Calculated properties

1. fourth transition state in the aqueous cleavage of the Si-N bond of SiF3-N(CH3)2 (a cluster model of SiCN) by HF2⁻, 3 further explicit waters, etchant at 1 mol/L, associative path; at this point: Si-N breaks: ωB97M-V/SMD//B3LYP-D4 Si-N WBO (bond to leaving group) 0.08, net atomic charge of the silicon centre from intrinsic atomic orbitals 2.06 e, intrinsic atomic orbital (IAO) charge of the departing nitrogen -0.52 e
2. fourth intermediate in the aqueous cleavage of the Si-N bond of Si(NH2)3-NHSiH3 (a cluster model of silicon nitride) by water (helped by H3PO4), 3 further explicit waters, etchant at 1 mol/L, associative path; at this point: adduct: ωB97M-V/SMD//B3LYP-D4 Si-N WBO (bond to leaving group) 0.43, Wiberg bond index of the newly formed Si–O bond 0.69
3. second transition state of the Si-N bond-breaking wet-etch reaction of Si(OH)3-NHSi(OH)3 (SiN_x cluster model) with aqueous H2PO4⁻, 3 further explicit waters, etchant at 1 mol/L, associative path; at this point: Si-N breaks: ωB97M-V/SMD//B3LYP-D4 Si-N WBO (bond to leaving group) 0.15, net atomic charge of the silicon centre from intrinsic atomic orbitals 1.90 e, intrinsic atomic orbital (IAO) charge of the departing nitrogen -1.02 e
4. intermediate in the aqueous cleavage of the Si-N bond of Si(OH)3-NH2 (a cluster model of silicon nitride) by H3PO4, no further explicit waters, etchant at 1 mol/L, associative path; at this point: adduct: ωB97M-V/SMD//B3LYP-D4 Si-N WBO (bond to leaving group) 0.44, net atomic charge of the silicon centre from intrinsic atomic orbitals 1.87 e, intrinsic atomic orbital (IAO) charge of the departing nitrogen -0.77 e
5. the second transition state in the aqueous cleavage of the Si-N bond of SiF3-NHSiH3 (a cluster model of silicon nitride) by HF, 6 further explicit waters, etchant at 1 mol/L, associative path; at this point: H transfer: ωB97M-V/SMD//B3LYP-D4 Si-N WBO (bond to leaving group) 0.63, net atomic charge of the silicon centre from intrinsic atomic orbitals 2.03 e, intrinsic atomic orbital (IAO) charge of the departing nitrogen -1.08 e
6. the seventh transition state in the aqueous cleavage of the Si-N bond of Si(NH2)3-NHSi(OH)3 (a cluster model of silicon nitride) by HF with H3O⁺, 3 further explicit waters, etchant at 1 mol/L, its parts already together, associative path; at this point: Si-N breaks: ωB97M-V/SMD//B3LYP-D4 Si-N WBO (bond to leaving group) 0.11, net atomic charge of the silicon centre from intrinsic atomic orbitals 1.82 e, intrinsic atomic orbital (IAO) charge of the departing nitrogen -1.03 e